Simulation summary

Calculations on a substrate-free ZrO₂ film 5 cation layers thick, cut parallel to the (011) plane of the non-polar Pbcn crystal (pristine surface, indexed using lattice parameters 5.0, 5.6 and 5.2 Å) with r²SCAN+rVV10 (remark: not checked against measurements) yield a parent-crystal ΔE vs. bulk monoclinic (P21/c) of 142.5 meV per cation.
Calculations on a substrate-free HfO₂ film with a thickness of 5 cation layers, cut parallel to the (111) plane of the polar Pca21 crystal (bulk P along [001], 4 surface oxygen per face per 45 Å² cell replaced, each by 2 fluorine atoms) with one-shot HSE06 on r²SCAN+rVV10 orbitals and geometries (remark: not checked against measurements) yield a parent-crystal ΔE vs. bulk monoclinic (P21/c) of 71.9 meV per cation and an ionization potential change ΔI compared with the bare slab (bulk valence band top to vacuum level, both faces averaged) of 1.91 eV.
With LDA on r²SCAN+rVV10 geometries, we obtain for an unsupported (110) nanosheet comprising 8 cationic layers of t-Hf₀.₅Zr₀.₅O₂ (P42/nmc) (indexing cell: 3.6 × 3.6 × 5.2 Å, cation order: alternating Hf/Zr planes, adsorbates: none) (remark: not checked against measurements) a parent-crystal ΔE vs. bulk monoclinic (P21/c) of 84.7 meV per cation.